DFT results

Within HSE06+SOC, electrons in the conduction band of Ag2ZnIn2S5 (No. 8) is found to have a highest power factor normalised by the relaxation time at 300 K of 1.6 ×10¹⁰ W/(m K² s), a highest power factor normalised by the relaxation time at 600 K of 4.5 ×10¹⁰ W/(m K² s) and a highest power factor normalised by the relaxation time at 900 K of 8.0 ×10¹⁰ W/(m K² s).